DFT results

KLa₂TaS₄O₂ (space group P1̄) by DFT-r2SCAN (remark: doubtful) → harmonic mean of the directional hole effective masses 2.170 mₑ
CdHg₂MgTe₄ (space group I4̄) by r2SCAN+D3(BJ)-ATM → harmonic mean of the directional hole effective masses 0.183 mₑ
CaNbVO₆ (space group Cm) by DFT-r2SCAN (remark: doubtful) → harmonic mean of the directional hole effective masses 4.235 mₑ
Cs2PbZn2S4 (space group C2/m) by DFT-r2SCAN → harmonic mean of the directional hole effective masses 1.189 mₑ, Voigt–Reuss–Hill shear modulus 17.92 GPa, VRH Young's modulus 44.97 GPa, νH 0.255, longitudinal sound velocity vl (polycrystalline) 3.355 km/s
TiSi₄C₅ (space group P3m1) by SCAN+rVV10 → harmonic mean of the directional hole effective masses 0.708 mₑ
AcGaF6 (space group R-3m) by r2SCAN+SOC (remark: doubtful) → harmonic mean of the directional hole effective masses 2.635 mₑ
SrGeCl6 (space group Fm-3m) by HISS (remark: doubtful) → harmonic mean of the directional hole effective masses 2.117 mₑ
HfPtTi2S8 (space group P3m1) by DFT-r2SCAN → harmonic mean of the directional hole effective masses 1.357 mₑ
Cd2MnS3 (space group P63mc) by SCAN+rVV10 (remark: not the ground state) → harmonic mean of the directional hole effective masses 0.455 mₑ, maximum atom-resolved spin moment 4.456 μB
Mg2Zn2STe3 (space group Pmm2) by DFT-r2SCAN → harmonic mean of the directional hole effective masses 0.505 mₑ
Y₃NbO₇ (space group Cmcm) by DFT-PBEsol → harmonic mean of the directional hole effective masses 2.054 mₑ, Voigt–Reuss–Hill shear modulus 87.47 GPa, VRH Young's modulus 219.6 GPa, νH 0.255, longitudinal sound velocity vl (polycrystalline) 6.917 km/s; vs expt.: Y3NbO7 (Fm-3m): Young's modulus = 236 GPa
K₃Al₂GaSb₃H₃ (space group Cm) by DFT (LDA) (remark: doubtful) → harmonic mean of the directional hole effective masses 0.219 mₑ
RbSnAlF₆ (space group P1) by SG4 → harmonic mean of the directional hole effective masses 2.125 mₑ
CaIn₂O₄ (calcium indate) (space group Cmcm) by BLYP (remark: doubtful) → harmonic mean of the directional hole effective masses 2.024 mₑ
Sr₂CdBi₂ (space group Cmc2₁) by TASK → harmonic mean of the directional hole effective masses 0.332 mₑ
Cd₇S₄Te₃ (space group Imm2) by SOGGA → harmonic mean of the directional hole effective masses 0.179 mₑ